| formula | symmetry | case | method | mean isomer shift against InSb [mm/s] |
|---|---|---|---|---|
| MnNi12Sb3 | #123 | 121Sb Mössbauer spectrum | r²SCAN | 3.01 |
| Ba2CePaSb4 | #10 | 121Sb Mössbauer spectrum | r2SCAN+rVV10 | 0.87 |
| SrAg2Sb2 | P4/nmm | 121Sb Mössbauer spectrum | r2SCAN+rVV10 | -0.31 |
| CrRuSb6 | C2/m | 121Sb Mössbauer spectrum | r2SCAN+rVV10 | -0.57 |
| FeO16P4Sb3 | #6 | 121Sb Mössbauer spectrum | r²SCAN | -8.39 |
| Ba2Ca3Sb4 | P21/c | 121Sb Mössbauer spectrum | r2SCAN+rVV10 | 0.89 |
| Sr11AlSb9 | Iba2 | 121Sb Mössbauer spectrum | r2SCAN+rVV10 | 1.00 |
| AgCa2Pd4Sb3 | #115 | 121Sb Mössbauer spectrum | r²SCAN | 1.43 |
| BaCuSb3 | #63 | 121Sb Mössbauer spectrum | r2SCAN+rVV10 | -1.65 |
| K3O5RbSb2 | #8 | 121Sb Mössbauer spectrum | r²SCAN | 0.52 |
| Bi3Sb2 | Cm | 121Sb Mössbauer spectrum | r2SCAN+rVV10 | -2.06 |
| C12Fe8La21Sb7 | #225 | 121Sb Mössbauer spectrum | r²SCAN | 0.68 |
| Ca2MnSb2 | Cmc21 | 121Sb Mössbauer spectrum | r2SCAN+rVV10 | 1.54 |
| CaMgSb2 | #62 | 121Sb Mössbauer spectrum | r2SCAN+rVV10 | -0.10 |
| AgCaSb2 | #129 | 121Sb Mössbauer spectrum | r2SCAN+rVV10 | -0.95 |
| Ba2PtRh3Sb4 | #115 | 121Sb Mössbauer spectrum | r²SCAN | 1.07 |
| GeSb4Se4 | P-3m1 | 121Sb Mössbauer spectrum | r2SCAN+rVV10 | -4.91 |
| IrLa2Pd3Sb4 | #115 | 121Sb Mössbauer spectrum | r²SCAN | 0.79 |
| AuSb3Se3 | #11 | 121Sb Mössbauer spectrum | r2SCAN+rVV10 | -3.84 |
| BK3O13Sb4 | #2 | 121Sb Mössbauer spectrum | r²SCAN | 8.35 |
| Ca5Sn2Sb6 | Pbam | 121Sb Mössbauer spectrum | r2SCAN+rVV10 | 0.11 |
| Na7Al2Sb5 | P21/m | 121Sb Mössbauer spectrum | r2SCAN+rVV10 | 0.67 |
| K2BaSnSb2 | Pmc21 | 121Sb Mössbauer spectrum | r2SCAN+rVV10 | 0.34 |
| EuMgNa2Sb2 | #26 | 121Sb Mössbauer spectrum | r2SCAN+rVV10 | 1.37 |